Computed values

HfAg₅ (P4/mmm, #123)
functional: PET-OMat-S (machine-learned potential)
remark: without LO-TO splitting
highest phonon wavenumber at q = 0 (without LO–TO splitting): 158 cm-1